At the r2SCAN+rVV10 level, Ba₆P₃Br₂Cl (P3̄m1, trigonal) shows a quadrupole coupling size (Cl) of 2.92 MHz and a highest NQR line (Cl) of 1.46 MHz.
According to r²SCAN, Eu2H3Br (P-3m1) has a quadrupole coupling size (Br) of 25.8 MHz and a highest NQR line (Br) of 12.9 MHz.
At the r²SCAN level, CuMnRhSe4 (Imma) shows a quadrupole coupling size (Mn) of 5.07 MHz, a highest NQR line (Mn) of 1.49 MHz, a field gradient Vzz (Rh) of -2.16 ×10²¹ V/m² and a field gradient's asymmetry (Rh) of 0.38.
According to r²SCAN, ZrZn₂Sn (P4/mmm, tetragonal) has a quadrupole coupling size (Zn) of 14.5 MHz, a highest NQR line (Zn) of 4.03 MHz, a field gradient Vzz (Sn) of 19.1 ×10²¹ V/m² and a field gradient's asymmetry (Sn) of 0.00.
At the r²SCAN level, HfMo₂Al₂ (P4/mbm, tetragonal) shows a quadrupole coupling size (Mo) of 5.11 MHz, a highest NQR line (Mo) of 1.53 MHz, a field gradient Vzz (Al) of 0.54 ×10²¹ V/m², a field gradient's asymmetry (Al) of 0.23, a quadrupole coupling size (Al) of 1.93 MHz and a highest NQR line (Al) of 0.572 MHz.
At the r2SCAN+U level, BaCoTaO₅ (C2/c, monoclinic) shows a quadrupole coupling size (Co) of 147 MHz, a highest NQR line (Co) of 30.2 MHz, a field gradient Vzz (Ta) of 16.8 ×10²¹ V/m², a field gradient's asymmetry (Ta) of 0.85, a quadrupole coupling size (Ta) of 1289 MHz and a highest NQR line (Ta) of 255 MHz.
According to r²SCAN, La₂LuRhO₆ (P2₁/c, monoclinic) has a quadrupole coupling size (Lu) of 177 MHz, a highest NQR line (Lu) of 35.7 MHz, a field gradient Vzz (Rh) of 1.47 ×10²¹ V/m² and a field gradient's asymmetry (Rh) of 0.80.
At the r2SCAN+rVV10 level, KGaZrBr₆ (P3̄1c, trigonal) shows a quadrupole coupling size (Ga) of 3.02 MHz, a highest NQR line (Ga) of 1.51 MHz, a field gradient Vzz (Zr) of 0.056 ×10²¹ V/m², a field gradient's asymmetry (Zr) of 0.00, a quadrupole coupling size (Zr) of 0.237 MHz and a highest NQR line (Zr) of 0.071 MHz.
At the r²SCAN level, BaAuZn₂ (Cmcm, orthorhombic) shows a quadrupole coupling size (Zn) of 14.2 MHz and a highest NQR line (Zn) of 4.22 MHz.
At the r2SCAN+rVV10 level, C₁₅H₁₂ClN₅O (P2₁, monoclinic) shows a quadrupole coupling size (Cl) of 68.7 MHz and a highest NQR line (Cl) of 34.5 MHz.
At the r²SCAN level, SrLaMgTaO₆ (Pc, monoclinic) shows a quadrupole coupling size (La) of 51.9 MHz, a highest NQR line (La) of 10.9 MHz, a field gradient Vzz (Mg) of 0.111 ×10²¹ V/m², a field gradient's asymmetry (Mg) of 0.19, a quadrupole coupling size (Mg) of 0.532 MHz and a highest NQR line (Mg) of 0.159 MHz.
At the r²SCAN level, LaRu₂Si₂N (I4/mmm, tetragonal) shows a quadrupole coupling size (Ru) of 140 MHz, a highest NQR line (Ru) of 41.9 MHz, a field gradient Vzz (Si) of 0.49 ×10²¹ V/m², a field gradient's asymmetry (Si) of 0.00, a field gradient Vzz (N) of -0.09 ×10²¹ V/m² and a field gradient's asymmetry (N) of 0.00.
According to r²SCAN, Pd₂Cu₅Al (Pbam, orthorhombic) has a quadrupole coupling size (Al) of 6.43 MHz and a highest NQR line (Al) of 1.93 MHz.
According to r²SCAN, ScNiRhSi₂ (I4̄m2, tetragonal) has a quadrupole coupling size (Ni) of 2.21 MHz, a highest NQR line (Ni) of 1.11 MHz, a field gradient Vzz (Rh) of -0.40 ×10²¹ V/m², a field gradient's asymmetry (Rh) of 0.00, a field gradient Vzz (Si) of -0.68 ×10²¹ V/m² and a field gradient's asymmetry (Si) of 0.70.
According to r²SCAN, La2Ni2SbP (P-6m2) has a quadrupole coupling size (Sb) of 13.9 MHz, a highest NQR line (Sb) of 4.18 MHz, a field gradient Vzz (P) of -3.64 ×10²¹ V/m² and a field gradient's asymmetry (P) of 0.00.
According to r²SCAN, Pd₄BiAs (P2₁/m, monoclinic) has a quadrupole coupling size (As) of 68.6 MHz and a highest NQR line (As) of 38.4 MHz.
At the r²SCAN level, Ba5Mg4Zn4 (I4/m) shows a quadrupole coupling size (Zn) of 11.3 MHz and a highest NQR line (Zn) of 3.34 MHz.
According to r²SCAN, LaCoGa (C2/m) has a quadrupole coupling size (Co) of 90.3 MHz, a highest NQR line (Co) of 19.2 MHz, a field gradient Vzz (Ga) of -8.49 ×10²¹ V/m², a field gradient's asymmetry (Ga) of 0.99, a quadrupole coupling size (Ga) of 35.1 MHz and a highest NQR line (Ga) of 20.2 MHz.
At the r2SCAN+rVV10 level, K₂Th₂PuTe₆ (C2/m, monoclinic) shows a quadrupole coupling size (Th) of 131 MHz and a highest NQR line (Th) of 39.0 MHz.
At the r²SCAN level, TaNbMo14 (Cmmm) shows a quadrupole coupling size (Nb) of 9.63 MHz and a highest NQR line (Nb) of 1.60 MHz.
According to r2SCAN+rVV10, NaCaRuCl₆ (P3̄1c, trigonal) has a quadrupole coupling size (Ca) of 1.37 MHz, a highest NQR line (Ca) of 0.293 MHz, a field gradient Vzz (Ru) of 17.9 ×10²¹ V/m², a field gradient's asymmetry (Ru) of 0.02, a quadrupole coupling size (Ru) of 199 MHz and a highest NQR line (Ru) of 59.8 MHz.
At the r²SCAN level, IrGa₂Al (Cmcm, orthorhombic) shows a quadrupole coupling size (Al) of 17.9 MHz and a highest NQR line (Al) of 4.78 MHz.
At the r2SCAN+rVV10 level, C₁₁H₁₀ClNO₃ (P2₁, monoclinic) shows a quadrupole coupling size (Cl) of 68.2 MHz and a highest NQR line (Cl) of 34.2 MHz.
At the r2SCAN+rVV10 level, K2Na2HgSb2 (R-3m) shows a quadrupole coupling size (Na) of 3.32 MHz, a highest NQR line (Na) of 1.66 MHz, a field gradient Vzz (Sb) of 23.6 ×10²¹ V/m², a field gradient's asymmetry (Sb) of 0.00, a quadrupole coupling size (Sb) of 310 MHz and a highest NQR line (Sb) of 93.1 MHz.
At the r2SCAN+U level, RbNaMoF₆ (P3̄1c, trigonal) shows a quadrupole coupling size (Na) of 1.12 MHz, a highest NQR line (Na) of 0.558 MHz, a field gradient Vzz (Mo) of 19.5 ×10²¹ V/m², a field gradient's asymmetry (Mo) of 0.00, a quadrupole coupling size (Mo) of 10.4 MHz and a highest NQR line (Mo) of 3.12 MHz.
According to r2SCAN+U, Rb₂MgPu₃O₁₂ (P1̄, triclinic) has a quadrupole coupling size (Mg) of 1.40 MHz and a highest NQR line (Mg) of 0.385 MHz.
According to r2SCAN+rVV10, Cs₂PdI₂Cl₂ (Pmm2, orthorhombic) has a quadrupole coupling size (Cl) of 30.3 MHz and a highest NQR line (Cl) of 15.3 MHz.
According to r2SCAN+U+rVV10, Cs₄MnBr₆ (R3̄c, rhombohedral) has a quadrupole coupling size (Br) of 88.3 MHz and a highest NQR line (Br) of 44.4 MHz.
According to r²SCAN, TiBi (P6₃/mmc, hexagonal) has a quadrupole coupling size (Bi) of 72.1 MHz and a highest NQR line (Bi) of 11.7 MHz.
According to r2SCAN+rVV10, C₇H₅ClN₄O (P2₁/c, monoclinic) has a quadrupole coupling size (Cl) of 78.9 MHz and a highest NQR line (Cl) of 39.5 MHz.
At the r2SCAN+U+rVV10 level, K₂CuBr₄ (P4/mmm, tetragonal) shows a quadrupole coupling size (Cu) of 26.1 MHz, a highest NQR line (Cu) of 13.0 MHz, a field gradient Vzz (Br) of 28.1 ×10²¹ V/m², a field gradient's asymmetry (Br) of 0.24, a quadrupole coupling size (Br) of 210 MHz and a highest NQR line (Br) of 106 MHz.
According to r2SCAN+U, TlFe(SO₄)₂ (R3̄, rhombohedral) has a quadrupole coupling size (S) of 4.65 MHz and a highest NQR line (S) of 2.33 MHz.